DFT results

YOs<sub>2</sub>Si<sub>2</sub> (space group I4/mmm)
functional: DFT-PBEsol
density of states within about 0.4 eV of the Fermi energy: 0.567 states/eV per atom
Hill-averaged shear modulus G<sub>H</sub>: 89.43 GPa
Young's modulus (Voigt–Reuss–Hill average): 230.9 GPa
elastic modulus C<sub>11</sub>: 301.7 GPa
elastic modulus C<sub>12</sub>: 110.3 GPa
elastic modulus C<sub>13</sub>: 139.6 GPa

MgRuO<sub>4</sub> (space group Pnc2), biaxial ε<sub>∥</sub> = +1.6%, (001) plane
functional: hybrid DFT (HSE06)
remark: doubtful: it relaxed to a cell whose proportions differ from the given one's by over 8%
mean atomic volume: 10.8 Å³ per atom

Sc2MgO4 (space group R3m)
functional: DFT (LDA)
theoretical bandgap energy: 2.79 eV

Li<sub>2</sub>InBS<sub>4</sub> (space group I-4)
functional: DFT (r2SCAN)
remark: without LO-TO splitting
top zone-centre optical mode: 614 cm⁻¹

CsRbLiBi (space group P2<sub>1</sub>/m)
functional: r2SCAN+D3(BJ)-ATM
remark: doubtful
mean electronic dielectric constant ε<sub>∞</sub>: 6.201
orientationally averaged refractive index in the long-wavelength limit: 2.490

Sc2Co2MnFeGe4 (space group C222)
functional: hybrid DFT (HSE06)
remark: not the ground state
formation energy per atom: -0.45 eV per atom

ordered Mg<sub>0.4</sub>Zn<sub>0.6</sub>Se<sub>0.2</sub>Te<sub>0.8</sub> (space group R3m)
functional: PET-OMAD-S+D3(BJ) (machine-learned potential)
elastic modulus C<sub>44</sub>: 12.37 GPa
Hill-averaged Poisson ratio: 0.355
longitudinal wave velocity of the polycrystalline aggregate: 3.737 km s⁻¹
aggregate shear-wave velocity V<sub>S</sub>: 1.771 km s⁻¹
θ<sub>D</sub> from the mean sound velocity: 196.3 K

rock-salt indium arsenide, uniaxial strain ε = -3% along [110]
functional: HISS
remark: doubtful
ΔE vs. the undeformed cell: 5.669 meV/atom